DFT results

elementary step *Si₂H₆ → *SiH₃SiH₂ + *H on Si-terminated C54-TiSi₂(111) in the presence of 4.4 preadsorbed CH₃CH(CH₃)O per nm², 1.36 nm² cell; rev-vdW-DF2 (remark: this method missed its lab check on clean surfaces' barriers; the surface itself rearranges; the layer rearranges into a higher form than its reference, and a lower one may exist; an adsorbed state may be short-lived; the layer has a lower arrangement that the search missed; counts from the reactant's rearranged layer; the top may be too high, as its layer is in a higher form than the reactant's; the search may have missed a lower arrangement of the layer; the barrier may be far too high, as the top wasn't joined to the reactant; no saddle, as the path falls straight to the products; further bonds break past the saddle); energy of the proposed path's top above the separately adsorbed products 0.56 eV
reaction O2* → 2 O* on Al-terminated RuAl(100) precovered with 16.7 O per nm², 1.07 nm² cell; RPBE//rev-vdW-DF2 (remark: the surface itself rearranges; the layer rearranges into a lower form than its reference; the layer has a lower arrangement that the search missed; the barrier may be too high, as the path starts above the reactants' lowest state; counts from the reactant's rearranged layer; the top may be too high, as its layer is in a higher form than the reactant's; no saddle was found on the path); energy of the proposed path's top above the separately adsorbed products 8.73 eV